First-principles data

compound & case & functional & remark & result \\
\hline
gas-phase ion-pair formation e⁻ + SnMe2I2 → SnMeI2⁻ + CH3⁺ + e⁻ & - & B2GP-PLYP-D3(BJ)//ωB97X-D3(BJ) & not checked against measurements & thermodynamic energy threshold E$_{thr}$ at 0 K 9.28 eV \\
amorphous Si4O5N2 & one Kr atom, at one cell's bottleneck, in a ring of 7 Si, 3 N and 4 O atoms, centred 2.1 Å from the nearest atom of the undisturbed glass, closest contact Kr to O 2.56 Å & transition-state theory on r²SCAN+rVV10 & not checked against measurements; a learned potential made the glass; uncertain by an order of magnitude or more; a real film may be far more permeable & log_10 of the 25 °C dilute-gas permeability through that cell, expressed in mol s⁻¹ m⁻¹ Pa⁻¹ -74.0; log_10 of the 200 °C dilute-gas permeability through that cell, expressed in mol s⁻¹ m⁻¹ Pa⁻¹ -52.1; log_10 of the 400 °C dilute-gas permeability through that cell, expressed in mol s⁻¹ m⁻¹ Pa⁻¹ -40.9; log_10 of the 900 °C dilute-gas permeability through that cell, expressed in mol s⁻¹ m⁻¹ Pa⁻¹ -29.6 \\